{"formula": "RbPbI2Br", "sg": "P4/mmm", "case": "at 3 GPa", "xc": "PBE", "hole effective mass (harmonic mean over directions) [m_e]": 0.090}
{"formula": "As2Sb2SeTe5", "sg": "R3m, No. 160", "xc": "SevenNet-0+D3(BJ) (machine-learned potential)", "mean atomic volume [Å^3/atom]": 28}
{"formula": "cobalt nickel silicide (CoNi3Si8)", "sg": "Pmmm, No. 47", "case": "(001) biaxial strain, ε = +1%", "xc": "PET-MAD-S 1.6 (machine-learned potential)", "remark": "without LO-TO splitting", "highest phonon wavenumber at q = 0 (without LO–TO splitting) [cm⁻¹]": 404}
{"formula": "AuAlSSe", "sg": "P3m1", "xc": "LDA", "formation energy [eV per atom]": -0.4}
{"formula": "W2MoN3", "sg": "Amm2", "xc": "r2SCAN", "average DOS within approximately ±0.2 eV of the Fermi level [states/eV per atom]": 0.504}
{"formula": "wurtzite magnesium telluride", "case": "at p = 2 GPa", "xc": "LDA", "calculated smallest valence-to-conduction band gap at the same k-point [eV]": 2.505, "observed": "MgTe (β, wurtzite, P63mc) at ambient pressure: band gap 3.49 eV (direct)"}
{"formula": "In2NP", "sg": "P-3m1, No. 164", "xc": "LDA", "remark": "doubtful", "mean Fermi speed [10⁵ m/s]": 6.480}
{"formula": "rock-salt cesium fluoride", "xc": "PBEsol", "electron effective mass [m_e]": 0.40}
{"formula": "Ca2TiSnO6", "sg": "P4/mmm", "xc": "PBE", "electron effective mass [m_e]": 0.67}
{"formula": "Mo3AlC2 MAX phase", "case": "(0001) biaxial strain, ε = +2.4%", "xc": "r2SCAN", "mean atomic volume [Å^3/atom]": 13}
{"formula": "fluorite-type PtGa2", "sg": "Fm-3m, No. 225", "xc": "PBEsol", "lowest zone-centre optic mode frequency (negative when imaginary) [cm⁻¹]": 154.0}
{"formula": "AlB2As3", "sg": "P3m1, No. 156", "xc": "vdW-DF-cx", "remark": "doubtful: the average over energy may be far from the value at the Fermi level itself, and can even change the other way", "average DOS within approximately ±0.4 eV of the Fermi level [states/eV per atom]": 0.232}